[harmonic transition-state theory on RPBE//rev-vdW-DF2] CH2CC* + O* -> CHCC* + OH* on Ru (10-11): log10 of the forward rate constant in s⁻¹ (200 °C, per site at unit coverages) = -4.3, log10 of the forward rate constant in s⁻¹ (300 °C, per site at unit coverages) = -1.2, log10 of the forward rate constant in s⁻¹ (400 °C, per site at unit coverages) = 1.0, log10 of the backward rate constant in s⁻¹ (300 °C, per site at unit coverages) = 2.3
[optB88-vdW//rev-vdW-DF2] SiOC(CH3)(CHC(CH3)(O))(ad) on the (011) face of PtSi ending in a layer of Si (b axis shortest, c axis longest) (remark: the same calculation in rev-vdW-DF2 missed its lab check): formation energy (against CH4(g), H2O(g), SiH4(g) and H2(g)) = 2.90 eV
[HSE06-D3(BJ)//r²SCAN+rVV10] 5-fold site on the ScF3(100) surface, ligand transfer F* + HCl → Cl* + HF, which hands Cl to a top Sc atom (originally bonded to 5 F), 1.62 nm² cell (remark: r2SCAN+rVV10 missed its lab check on barriers; a barrierless path may exist; a higher saddle may lie on the way; a lower path may exist; the saddle covers only a later part of the step; the saddle covers only part of the step; the saddle may be that of another motion): reverse barrier (from the adsorbed products) = 0.29 eV
[harmonic transition-state theory on optB88-vdW//rev-vdW-DF2] the reaction SiH2CH2CHCH2* → CH2CHCH2* + SiH2* on Co/Si-terminated CoSi(100) (remark: the same calculation in rev-vdW-DF2 missed its lab check on barriers): log10 of the forward rate constant in s⁻¹ (200 °C) = 2.0, log10 of the forward rate constant in s⁻¹ (300 °C) = 3.8, log10 of the forward rate constant in s⁻¹ (400 °C) = 5.1, log10 of the backward rate constant in s⁻¹ (300 °C, per site at unit coverages) = 6.3
[r²SCAN+rVV10 on rescaled PBEsol geometries] molybdenum disilicide, [1-11] step on the (110) surface, C11b structure, unreconstructed, one layer high, from the vicinal (2 1 -1) surface with terraces 5.9 Å wide, second lowest-energy edge termination in PBEsol at midway chemical potentials, whose least coordinated atom is Si with 5 neighbours, with 1 more Si atom per period than the crystal and its terraces would have (remark: such dipoles came out smaller than the few measured ones): step dipole moment per period (positive if it lowers the work function) = -0.728 D
[optB88-vdW//rev-vdW-DF2] an adlayer of Me-amd on Sc/Si-terminated ScSi(010) (axes c < a < b), 1.6 nm² cell, Me-amd: N,N'-dimethylacetamidinate (remark: not checked against measurements; a forced packing, past saturation): mean formation energy per adsorbate (4.4 per nm², against CH4(g), NH3(g) and H2(g)) = 2.64 eV
[r2SCAN] amorphous gallium-zinc oxide (5:1 Ga:Zn), Ga atom (bonded to 4 O and 1 H; to 4 O without the defect; 1.99 Å from the defect) at interstitial H (charge -1; as H on metal; nearest metals Ga at 1.7 Å, Ga at 2.0 Å, Ga at 2.2 Å, Ga at 2.7 Å and Ga at 2.9 Å) (remark: such values missed their lab check; a learned potential made the glass; usually not the lowest form at this charge; the sign means little, as η is near 1): quadrupole coupling C_Q of ⁷¹Ga = -13.7 MHz, field-gradient asymmetry η = 0.99
[r²SCAN with a full core hole] amorphous In-Ga-Zn-O (In:Ga:Zn = 1:1:2), O atom (of a hydroxyl; neighbours Ga at 1.88 Å (which has 4 O), Zn at 2.04 Å (4 O); H at 0.981 Å; 0.98 Å from the defect) at interstitial H (charge +1; as a hydroxyl; nearest metals Ga at 2.3 Å, Zn at 2.4 Å, Ga at 2.7 Å, Zn at 2.9 Å and Ga at 3.6 Å) (remark: such values missed their lab check; a learned potential made the glass): shift of the onset of the O K-edge absorption (relative to the same atom without the defect) = 1.59 eV, shift of the centroid of the O K-edge absorption (relative to the same atom without the defect) = 0.33 eV
[HISS + transition-state theory with a kT/h prefactor] dangling bond of O3≡Si• type near the SiO2/Si0.75Ge0.25(001) interface (Si0.75Ge0.25 strained to Si), 3.6 Å into the amorphous SiO2 from interface 2, total charge 0, reaction: Si-Cl + H2O → Si-OH + HCl (remark: one path at one site in one model; the reactants have a lower arrangement; not checked against measurements): log10 of the zero-point-corrected forward rate per second (at 125 °C) = -2.3, log10 of the zero-point-corrected forward rate per second (at 400 °C) = 4.1
[ωB97X-D3(BJ)] gaseous iPr-amd, name: the neutral radical of the N,N'-diisopropylacetamidinato ligand: least positive Hirshfeld charge on one CH3 group = 0.02 e, most positive Hirshfeld charge on one CH3 group = 0.04 e, Hirshfeld charge on the C atom that bears no H = 0.09 e, Hirshfeld charge on each N atom = -0.14 e, Hirshfeld charge on each CH group = 0.04 e, lowest Hirshfeld spin population on one CH3 group = -0.02
[ωB97M-V/SMD//B3LYP-D4 with 12 explicit outer waters plus a DLPNO-CCSD(T) correction found without them] CH3S⁻ binding to [Ga(H2O)6]³⁺ in water (giving [Ga(CH3S)(H2O)5]²⁺ + H2O), ligand, in any protonation state: methanethiolate (remark: the same calculation in ωB97M-V/SMD missed its lab check; the method's mean absolute error on like measurements is 2.3 log units; a structure keeps a stray imaginary mode): log10 of the binding constant at 25 °C = 8.7
[r2SCAN] O interstitial in a Mo(110)/monoclinic HfO2(010)/Mo(110) stack, 1.5 Å from the electrode's outer plane at interface 1, 9.4×10¹³ per cm² (remark: one site in one model): number of Bader electrons that the electrode gains from the defect = -0.95, length of the O atom's shortest bond, to Hf = 2.1 Å, Bader charge of the O atom = -1.35 e
[transition-state theory with Eckart tunneling on PW6B95-D3(BJ)//ωB97X-D3(BJ)] gas-phase reaction MoO2Br2 + Si(OH)2(OSiH3)2 → MoO(OSi(OH)(OSiH3)2)(OH)Br2, second reactant: a molecular model of a geminal silanol; surface modeled: silica (remark: not checked against measurements): log10 of the rate constant in cm³ molecule⁻¹ s⁻¹ (100 °C, high-pressure limit) = -24.2, log10 of the rate constant in cm³ molecule⁻¹ s⁻¹ (200 °C, high-pressure limit) = -22.9, log10 of the rate constant in cm³ molecule⁻¹ s⁻¹ (300 °C, high-pressure limit) = -22.0, log10 of the rate constant in cm³ molecule⁻¹ s⁻¹ (400 °C, high-pressure limit) = -21.3
[scalar-relativistic MP2] Rh–Ir pair (neutral atoms, isolated), lowest electronic state found, spin-unrestricted (remark: unlike r2SCAN's): net number of unpaired spins (1.2 Å apart) = 0.00, net number of unpaired spins (1.5 Å apart) = 0.00, net number of unpaired spins (1.6 Å apart) = 0.00, net number of unpaired spins (2 Å apart) = 2
[HSE06 ΔSCF on r²SCAN geometries] InGaZnO4 in the amorphous phase, O atom (neighbours Ga at 2.02 Å (which has 5 O), In at 2.08 Å (5 O), In at 2.10 Å (5 O), Zn at 2.40 Å (5 O); 2.55 Å from the defect) at an O vacancy holding one H (charge -1; as H on metal; the missing O was bonded to 1 In, 1 Ga and 1 Zn; nearest metals In at 1.6 Å, Ga at 1.7 Å, Zn at 2.5 Å, Zn at 2.7 Å and Ga at 3.7 Å) (remark: not checked against measurements; a learned potential made the glass; metals trap two of the electrons, and in HSE06 such forms are almost never as stable as charge +1; without the cell's charged background, about 0.2 eV higher per unit of positive charge): core-level O 1s binding-energy shift (relative to its element's mean in the defect-free film) = -0.49 eV
[r²SCAN+rVV10//rev-vdW-DF2] reaction Mo(N(CH3)2)4(g) + 4 H2(g) → Mo(s) + 2 N2(g) + 8 CH4(g) (remark: this method missed its lab check, putting depositions too far uphill): electronic reaction energy = -6.26 eV, reaction free energy with each gas at 1 bar (200 °C) = -9.72 eV, reaction free energy with each gas at 1 bar (300 °C) = -10.45 eV, reaction free energy with each gas at 1 bar (400 °C) = -11.17 eV
[scalar-relativistic r²SCAN] Sc–Fe pair (neutral atoms, isolated), lowest electronic state found, classical scattering by the repulsive part of the potential, by centre-of-mass energy (remark: not checked against measurements): momentum-transfer cross section (at 100 eV) = 2.82 Å², momentum-transfer cross section (at 300 eV) = 1.77 Å², momentum-transfer cross section (at 1000 eV) = 0.984 Å², momentum-transfer cross section (at 3000 eV) = 0.486 Å²
[HSE06] H_i near the a-HfO2/a-In3GaZn2O8 interface, 0.6 Å into the amorphous HfO2 from interface 1, bonded to 1 O at charge +1, bonded to 2 Hf + 1 Zn at charge -1 (remark: one site in one model; one charge is only metastable; this method missed its lab check; includes rebonding): vertical level above valence band of amorphous In3GaZn2O8 (charge 0 to +1) = 0.14 eV, relaxation energy after the vertical transition (charge 0 to +1) = 4.75 eV, mass-weighted displacement ΔQ between the charge states (+1/0) = 10.7 amu^½ Å
[rev-vdW-DF2] Zr(CH3) adsorbed on Si-terminated ZrSi2(021) (axes c < a < b): net Bader charge on the adsorbate = 0.90 e, work function change on adsorption (one adsorbate per 0.92 nm²) = -0.16 eV, highest harmonic wavenumber of the adsorbate = 2985 cm-1
[r²SCAN+rVV10] C40 niobium disilicide (P6_422): change in relaxed volume from rev-vdW-DF2's = -1.5 %
[transition-state theory on optB88-vdW//r²SCAN+rVV10 (no better than guessing on published processes)] bare Cu(111) versus amorphous SiO2 with 4.1 OH per nm², initial uptake of (cyclopentadienyl)tris(dimethylamido)hafnium after the inhibitor trimethoxy(phenyl)silane (100 Pa; a full layer wherever it stays), precursor at 10 Pa (remark: r2SCAN+rVV10 missed its lab check on sticking probabilities; first steps on ideal surfaces, not a film's selectivity; one patch of a glass that a learned potential made; the slab has a lower form; this approach missed its lab check on selectivity; uptake on Cu(111) may be too high): log10 of the uptake rate on Cu(111) over that on SiO2 (150 °C) = -0.1, log10 of the uptake rate on Cu(111) over that on SiO2 (250 °C) = 11.5, log10 of the uptake rate on Cu(111) over that on SiO2 (350 °C) = 10.3
[r2SCAN] La-substituted AlN in the layered hexagonal phase, kept flat, with La at 16.7% cation-site occupancy, clamped to the wurtzite phase's (0001) plane at +3% biaxial strain, one quasi-random Al40La8N48 cell (remark: not checked against measurements): energy relative to the wurtzite film = 301.1 meV per formula unit
[rev-vdW-DF2] reaction MoH* → Mo* + H* on Mo/N-terminated β-Mo2N(001) (remark: this method missed its lab check): activation barrier from the adsorbed reactant = 0.37 eV
[scalar-relativistic Hartree-Fock] Cl–W pair (neutral atoms, isolated), lowest electronic state found, relative to the separate atoms (remark: not checked against measurements; lacks spin-orbit coupling, which matters here): interaction energy (1 Å apart) = 138.5 eV, interaction energy (1.1 Å apart) = 90.75 eV, interaction energy (1.2 Å apart) = 59.41 eV, interaction energy (1.3 Å apart) = 38.68 eV, interaction energy (1.4 Å apart) = 24.95 eV, interaction energy (1.5 Å apart) = 15.75 eV
[r2SCAN] La-doped polar orthorhombic ZrO2 (Pca2₁) with La on 6.25% of cation sites and charge-compensating vacancies on 1.56% of O sites, (111) film at -3% biaxial strain, one quasi-random Zr30La2O63 cell (remark: not checked against measurements): lattice constant a = 5.251 Å, lattice constant b = 5.068 Å, lattice constant c = 5.128 Å
[HISS] H_i near the a-HfO2/a-SiO2 interface, 0.5 Å into the amorphous SiO2 from interface 2, bonded to 1 O at charge +1, bonded to 1 Si at charge -1 (remark: one site in one model; the H stays a proton, with its electrons on the stack's own atoms; the same calculation in HSE06 missed its lab check): effective correlation energy U (charge 0) = -3.15 eV
[rev-vdW-DF2] reaction CuCl* → Cu* + Cl* on Al-terminated θ-CuAl2(001) precovered with 4.1 CH3 per nm², 1.46 nm² cell (remark: this method puts whole depositions too far uphill; the surface itself rearranges; an adsorbed state may be short-lived; it may split as it lands; an adsorbed atom has sunk below the surface): reaction energy (each species adsorbed separately) = -0.57 eV
[PBE0-D3(BJ)//ωB97X-D3(BJ)] gaseous RhCp(PH3), name: (cyclopentadienyl)(phosphine)rhodium (remark: the singlet is spin-contaminated, so the true gap may differ much; a ground state's spin is unsure): electronic energy of the singlet relative to the triplet = 0.14 eV
[ωB97M-V//ωB97X-D3(BJ)] gaseous WO⁻, quartet, anion of: tungsten monoxide (remark: the doublet is spin-contaminated, so the true gap may differ much): electronic energy of the doublet relative to the quartet = 0.40 eV
[ωB97M-V//ωB97X-D3(BJ)] CdF + F channel of gas-phase CdF2 dissociation (remark: not checked against measurements): bond dissociation energy at 0 K = 4.49 eV
[rev-vdW-DF2 on r²SCAN+rVV10 geometries] a-SiOCN (11 at.% H, Si40O40N18C10H14 supercell), reaction Si-O + HF → Si-F + H-O of one molecule with one Si-O bond, at one 1.62 Å bond picked as typical, with the attacked Si bonded to 3 O and 1 N, and the leaving O to 2 Si at an angle of 120° to the bond (remark: barely checked against measurements; the glass is a bond-switching model; probably about 0.2 eV too low, to judge by coupled cluster on molecules; the attacked bond doesn't fully break; a higher saddle may lie on the way): transition-state energy (relative to the free gas and the empty glass) = 1.10 eV, activation barrier (from the molecule's lowest state beside the bond) = 1.54 eV
[transition-state theory on CCSD(T)//PBE0-D3(BJ)] gas-phase reaction Ga(Me-amd) + H2O → Ga(OH) + HMe-amd, Me-amd: N,N'-dimethylacetamidinato (remark: not checked against measurements; the saddle lies below the separated products; the reactants first form a complex; the barrier from the reactants' complex may be much higher): log10 of the rate per molecule in s⁻¹ under 100 Pa of the co-reactant (200 °C) = 3.4, log10 of the rate per molecule in s⁻¹ under 100 Pa of the co-reactant (300 °C) = 3.1, log10 of the rate per molecule in s⁻¹ under 100 Pa of the co-reactant (400 °C) = 3.0